{"formula": "Ni3Hf4", "sg": "P6/mmm, #191", "xc": "MACE-MPA-0 (machine-learned potential)", "second-order elastic constant C44 [GPa]": 42.64, "Poisson's ratio (Voigt–Reuss–Hill average)": 0.311, "longitudinal wave velocity of the polycrystalline aggregate [km s⁻¹]": 4.124, "polycrystalline shear wave velocity [km s⁻¹]": 2.161, "θ_D from the mean sound velocity [K]": 281.3}
{"formula": "AlNi2V", "sg": "Fm-3m, #225", "xc": "PBEsol", "second-order elastic constant C44 [GPa]": 120.4, "Poisson's ratio (Voigt–Reuss–Hill average)": 0.361}
{"formula": "Pt2CoNiAl6", "sg": "Pm", "xc": "PET-OMat-S (machine-learned potential)", "V/N [Å^3/atom]": 15.1}
{"formula": "Ca4Sb2S", "sg": "I-42d", "case": "+0.5% biaxial strain in the (001) plane", "xc": "SevenNet-0 (machine-learned potential)", "V/N [Å^3/atom]": 29.1}
{"formula": "ZnAc2O4", "sg": "I4/mmm", "case": "+1% biaxial strain in the (001) plane", "xc": "HSE06", "calculated energy band gap [eV]": 2.58}
{"formula": "Ru3Ni3Ge2Si2", "sg": "Cm", "case": "+1% biaxial strain in the (010) plane", "xc": "r2SCAN+rVV10", "V/N [Å^3/atom]": 13.7}
{"formula": "Sb4S3", "sg": "R-3m, #166", "xc": "rev-vdW-DF2", "ΔE_f [eV/atom]": -0.23}
{"formula": "C10H6As4O4", "sg": "Fmmm", "xc": "rVV10", "V/N [Å^3/atom]": 14.9}
{"formula": "molybdenum diphosphide", "sg": "P6/mmm, #191", "xc": "MS-PBEl", "remark": "doubtful", "avg. Fermi velocity v_F [10⁵ m/s]": 5.786}
{"formula": "UPSe", "sg": "P4/nmm", "case": "+2.4% uniaxial strain along [001]", "experiment": "unstrained UPSe (ZrSiS type, P4/nmm): ordered moment = 1.4 μB (for U)", "xc": "LDA", "density of states within about 0.2 eV of the Fermi energy [states/eV per atom]": 2.095, "degree of spin polarisation around E_F [%]": 75.56, "maximum atom-resolved spin moment [μ_B]": 1.899}
{"formula": "C2H6Zn", "sg": "P2_1/c, #14", "case": "external pressure of 2 GPa", "xc": "r2SCAN+D3(BJ)", "conduction-band effective mass [m_e]": 0.93}
{"formula": "oxalonitrile", "sg": "Pbca, #61", "case": "external pressure of 0.5 GPa", "xc": "r2SCAN+D3(BJ)", "calculated energy band gap [eV]": 4.65}
{"formula": "Mn5S6", "sg": "P-31c, #163", "xc": "PET-OMat-S (machine-learned potential)", "remark": "not the ground state", "V/N [Å^3/atom]": 15.6}
{"formula": "PbSi4O9", "sg": "C2, #5", "xc": "r2SCAN", "θ_D from the mean sound velocity [K]": 598.8}
{"formula": "WSrF6", "sg": "P312, #149", "xc": "BEEF-vdW", "ΔE_f [eV/atom]": -2.96}
{"formula": "Au6MnHf", "sg": "C2/m, #12", "xc": "HSEsol", "V/N [Å^3/atom]": 17.1}
{"formula": "C16H10HgN4O2", "sg": "P-1", "case": "at 1.5 GPa", "xc": "r2SCAN+D3(BJ)", "maximum first-shell C–neighbour separation r_max [Å]": 1.455, "dilatation ΔV/V [%]": -7.479}
{"formula": "Ir3MnO8", "sg": "R-3m, #166", "xc": "rev-vdW-DF2", "density of states within about 0.4 eV of the Fermi energy [states/eV per atom]": 0.695, "degree of spin polarisation around E_F [%]": 1.39, "maximum atom-resolved spin moment [μ_B]": 2.836}
{"formula": "SnPb3Se2Te2", "sg": "P4mm, #99", "xc": "MS0", "hole effective mass (harmonic mean over directions) [m_e]": 0.119}
{"formula": "BaAs", "sg": "P-6m2, #187", "case": "cell parameters taken from BaSb", "xc": "r2SCAN", "average nearest-neighbor distance [Å]": 3.115, "d_avg (As site to first-shell neighbours) [Å]": 2.636}
{"formula": "Ti2RuRhCo2Al2", "sg": "P-4m2", "xc": "PET-OMat-S (machine-learned potential)", "ΔE_f [eV/atom]": -0.77}
{"formula": "Au6MnTa", "sg": "C2/m, #12", "xc": "PET-OMat-S (machine-learned potential)", "V/N [Å^3/atom]": 17.5}
{"formula": "C14H16Sb2S6", "sg": "P-1, #2", "case": "external pressure of 4 GPa", "xc": "HSEsol", "calculated lowest direct band-gap energy E_dir [eV]": 0.992}
{"formula": "Sn2Cu5In", "sg": "Pmm2, #25", "xc": "r2SCAN", "mass density [g/cm^3]": 8.566, "average nearest-neighbor distance [Å]": 2.610, "a-axis lattice constant [Å]": 4.231, "cell parameter along the b axis [Å]": 6.221, "length of lattice vector c [Å]": 4.935, "mean distance d_avg of the 12 nearest atoms from the In site [Å]": 3.025}
{"formula": "InFeSc2", "sg": "P4/mmm, #123", "xc": "LDA", "ΔE_f [eV/atom]": -0.43}
{"formula": "Na4C4P3N", "sg": "Fmm2, #42", "case": "atomic ordering with Fmm2 symmetry", "xc": "HSE06", "a-axis lattice constant [Å]": 8.750, "cell parameter along the b axis [Å]": 10.76, "length of lattice vector c [Å]": 11.48, "mass density [g/cm^3]": 1.517, "average nearest-neighbor distance [Å]": 1.831}
{"formula": "platinous sulfide", "sg": "P4_2/m, #84", "case": "(100) biaxial strain, ε_∥ = +2%, ε_⊥ = 0", "experiment": "unstrained PtS (P42/mmc): optical gap = 0.8 eV (298 K)", "xc": "CAM-B3LYP", "calculated energy band gap [eV]": 3.97}
{"formula": "ScLu3Sb4", "sg": "Pm-3m, #221", "case": "+3% [111] uniaxial strain", "xc": "PBEsol", "reflectivity R(λ = 589 nm) [%]": 44.84, "real part of the complex refractive index at 589 nm": 3.614, "k (589 nm)": 2.218, "real part of the complex refractive index at 193 nm": 1.475, "k (193 nm)": 2.098}
{"formula": "Y3PSb2", "sg": "P-3m1, #164", "case": "+0.75% (0001) biaxial strain", "xc": "LDA", "density of states within about 0.2 eV of the Fermi energy [states/eV per atom]": 0.170}
{"formula": "PtZrSi", "sg": "Pnma, #62", "case": "-1% [001] uniaxial strain", "xc": "PET-OMat-S+D3(BJ) (machine-learned potential)", "E_strained − E_unstrained [meV/atom]": 1.495, "σ_uniaxial (tensile > 0) [GPa]": -3.026}
{"formula": "Tl5Ti4Sc", "sg": "P4/mmm, #123", "xc": "TM", "remark": "doubtful: it includes the strain energy of another functional's geometry", "ΔE_f [eV/atom]": -0.04}
{"formula": "Pd2Rh7Ni", "sg": "C2, #5", "xc": "r2SCAN", "total magnetic moment per atom [μ_B/atom]": 0.29}